DFT results

Task: estimate the optPBE-vdW result for Ra3BaO4 [Cmmm] (remark: doubtful).
Answer: me* 0.52 m0

Q: What does rev-vdW-DF2 give for PtSnSe [Pca21]?
A: The E_form is -0.5 eV/atom.

Q: What does PBEsol give for AlSb [F-43m] (-1% uniaxial strain along [111])?
A: The ΔE vs. the undeformed cell is 0.851 meV atom⁻¹ and the longitudinal stress in uniaxial tension (+) or compression (−) is -0.900 GPa.

Task: estimate the r2SCAN result for Ti4GaC2As [P-6m2].
Answer: volume per atom 13 Å3/atom

Task: estimate the HSE03 result for Ga2BP3 [P3m1].
Answer: calculated E_gap 1.4 eV

Task: estimate the PBEsol result for SrMg2PAs [P3m1].
Answer: hole effective mass (harmonic mean over directions) 0.289 m0, shear modulus (VRH average) 39.78 GPa, Hill Young's modulus EH 95.79 GPa, single-crystal elastic constant C11 107.4 GPa and single-crystal elastic constant C12 32.87 GPa

Q: What does PBEsol give for NaLiSrBr4 [Cm]?
A: The mean clamped-ion dielectric constant is 2.965 and the polarization-averaged long-wavelength refractive index is 1.722.

Q: What does r2SCAN give for PbCdSn2Te4 [C2/m] (remark: without LO-TO splitting)?
A: The top zone-centre optical mode is 115 cm-1.